Crystal, Case, Functional, Remark, ⟨E⟩ of the Sb p level in the conduction band w.r.t. the valence band top [eV], Bottom of the Sb p level in the conduction band (above the valence band edge) [eV], "Upper edge of the Sb p states within the conduction band, referred to the VBM [eV]", Occupation of the Sb p-like state in the conduction band [%], Share on Sb of the Sb p level in the conduction band [%]
Zn2SnO4 (P4122) with Sb on 3.12% of the Zn sites (7.7×10²⁰ cm⁻³), "periodic array of neutral dopants, site beside 4 O, at the undoped r2SCAN lattice, site symmetry 2, no spin-orbit coupling", LAK on r²SCAN geometries, not checked against measurements, 4.93, 4.45, 5.30, 0.0, 32